Simulation summary

1. C interstitial near the nitrided SiO2/4H-SiC interface on the polar faces, 5.6 Å into the amorphous SiO2 from interface 2, the C face, (000-1), of 4H-SiC against nitrided SiO2, bonded to 2 O + 1 Si at charge +2, bonded to 1 O + 2 Si at charge -2: HISS (remark: one site in one model; includes a wider rearrangement of the stack; not converged with the cell's size; the same calculation in HSE06 missed its lab check) (+2/0) charge transition level above the VBM of 4H-SiC 1.35 eV